{"compound": "β-Ga2O3", "space_group": "C2/m", "system": "Be on Ga's site next to Ca on Ga's site, charge 0, on the Ga site with 4 O at 1.84 to 1.87 Å and the Ga site with 6 O at 1.94 to 2.08 Å, atom: O with 1 O at 1.51 Å, 1 Be at 1.72 Å, 1 Ga at 2.16 Å and 1 Ca at 2.40 Å, 1.7 Å from the defect", "method": "PBEsol ΔSCF on r2SCAN geometries", "remark": "such values missed their lab check; less sure, as charge may have moved towards the hole", "O 1s core-level shift relative to the same site in the perfect crystal [eV]": 1.76, "O 1s core-level binding energy shift relative to the average over O sites in the perfect crystal [eV]": 1.55}
{"compound": "PdSi", "space_group": "Pnma, no. 62", "system": "unsupported (010) film with a thickness of 1.38 nm, made, 8-layer slab at 300 K, current in the [001] direction", "method": "RPBE on rescaled r2SCAN geometries", "remark": "not checked against measurements", "ballistic conductance normalised to width [G₀/nm]": 5.31, "ballistic conductance per unit area [×10¹⁵ S/m²]": 0.294, "ballistic conductance per unit area normalised by its bulk value": 0.667, "conductivity relative to bulk at the same constant relaxation time": 0.359}
{"compound": "clean (111) surface of gold", "system": "surface Au atom (bonded to 9 Au, and to Cl of the adsorbate; level with the adsorbate-free surface's top heavy atom; one of 3 alike) beside the adsorbed product of the step MoO2Cl2 → MoO2Cl* + Cl*, surface coverage 0.86 nm⁻²", "method": "r2SCAN ΔSCF on r2SCAN+rVV10 geometries", "remark": "its lab check passed, but had no case like this; the real surface's full reconstruction is left out; the product may have lower forms", "binding energy of the Au 4f7/2 photoemission line (zero at the Fermi level, calibrated using one measured line) [eV]": 83.53, "Au 4f7/2 core-level shift with respect to the substrate line [eV]": -0.41, "initial-state contribution to the substrate-referenced gold 4f7/2 binding-energy shift [eV]": -0.40, "relaxation contribution to the Au 4f7/2 chemical shift with respect to the substrate peak [eV]": -0.01}
{"compound": "diffusion of the interstitial O along the coincidence interface of C54 TiSi2(001) with two sheets of graphene", "system": "matched at 1:4 surface cells, rotated by 0.1°, graphene strained by -2.8% and -3.4%, with a the shortest axis and c the longest", "method": "r2SCAN+rVV10", "remark": "the same calculation in r2SCAN missed its lab check; an idealized interface", "diffusion barrier along [110] [eV]": 1.58, "in-plane migration barrier perpendicular to [110] [eV]": 1.52, "migration barrier along the easiest direction, referenced to bulk [eV]": 1.05, "migration barrier in the easiest direction minus the bulk's, plus the segregation energy [eV]": -1.74}
{"compound": "fluorinated α-Al2O3(0001), with 15.3 bridging F per nm², after adsorbing 4.4 HF per nm²", "system": "1.37 nm² cell", "method": "r2SCAN+rVV10", "remark": "a rebuilt layer, which a real surface needn't reach", "pre-modification mean Bader charge of surface O that becomes bonded to 1 added H [e]": -1.72, "average Bader charge on surface O atoms with 1 added H, after surface modification [e]": -1.52, "pre-modification average O–Al back-bond distance (bonds that remain unbroken) at surface O sites that bind 1 added H [Å]": 1.917, "average backbond length to Al after the modification for surface O bound to 1 of the added H (intact backbonds only) [Å]": 1.928}
{"compound": "non-crystalline Ga-Zn oxide of metal composition Ga:Zn = 1:1", "system": "O atom (bonded to 4 Zn; 2.71 Å from the defect) at interstitial H (charge -1; as H on metal; nearest metals Zn at 1.7 Å, Ga at 1.8 Å, Zn at 3.1 Å, Zn at 3.2 Å and Ga at 3.2 Å)", "method": "HSE06 on r2SCAN geometries", "remark": "such values missed their lab check; a learned potential made the glass; usually not the lowest form at this charge", "¹⁷O quadrupole coupling C_Q (eQV_zz/h) [MHz]": 0.63}
{"compound": "InP", "space_group": "F-43m, no. 216", "system": "germanium on the indium sublattice at the In-core 90° Shockley partial dislocation, Burgers vector 1/6⟨112⟩, line along ⟨110⟩, glide plane (111), core structure: glide set, with the double-period reconstruction, one defect per 16.7 Å of line", "method": "HSE06 on r2SCAN geometries", "remark": "the same calculation in r2SCAN missed its lab check in Si; includes the potential of a charged line, which depends on the cell", "Eb to the dislocation (q = +1, Eb > 0 attractive) [eV]": 0.93}
{"compound": "the aqueous cleavage of the Si-Si bond of Si(OH)3-Si(SiH3)3 (a cluster model of silicon) by F⁻", "system": "3 further explicit waters, etchant at 1 mol/L, associative path", "method": "LC-ωPBE-D3(BJ)/SMD//B3LYP-D4", "remark": "this method missed its lab check; the vibrations don't confirm a saddle", "Gibbs free energy of TS2 (Si–Si bond cleavage) relative to the separated reactants at 25 °C [kJ/mol]": 50.6}
{"compound": "Re adsorbed on free-standing single-layer 2H-WSe2", "method": "r2SCAN+rVV10", "remark": "the same atoms are lower as another defect; such values missed their lab check", "(0/+) level relative to the valence band maximum [eV]": 0.29, "donor ionization energy (0/+) [eV]": 1.41, "charge-state transition energy E(+1/0) on the absolute vacuum scale [eV]": -5.05, "acceptor ionization energy (-/0) [eV]": 1.07, "(-/0) level's depth below the conduction band minimum [eV]": 0.63, "charge-state transition energy E(0/-1) on the absolute vacuum scale [eV]": -4.27}
{"compound": "(101) surface of α-cristobalite SiO2 with a single-silanol density of 4.9 nm⁻²", "system": "Cl atom (in Cl3HOV; bonded to V; one of 2 alike) of the adsorbed product of the step O-H* + VOCl3 → O-VCl3(OH)*, surface coverage 0.61 nm⁻²", "method": "HSE06 ΔSCF on r2SCAN+rVV10 geometries", "remark": "its lab check passed, but had no case like this; the product may have lower forms", "EB(Cl 2p3/2) (adsorbate-free surface E_vac = 0, calibrated to one experimental line) [eV]": 204.62}
{"compound": "ligand redistribution RhF6(g) + TiCl4(g) → RhClF5(g) + TiCl3F(g)", "method": "r2SCAN-D4//ωB97X-D3(BJ)", "remark": "not checked against measurements", "enthalpy change from separated reactants to the quartet-path TS at 298 K [kJ/mol]": 11.1}
{"compound": "SiO2 on the polar faces of 4H-SiC", "system": "O atom (bonded to 2 Si at 1.60 to 1.61 Å with an angle of 150°; 3.1 Å from the defect's centre; 3.6 Å into the amorphous SiO2 from the interface at the Si face (0001) of 4H-SiC) at an O vacancy with added 2 H (charge 0; 1.0 Å into the amorphous SiO2 from the interface at the Si face (0001) of 4H-SiC) in a stack", "method": "HSE06", "remark": "one small model of the interface", "ground-state intrinsic atomic orbital charge q_IAO of O [e]": -0.93}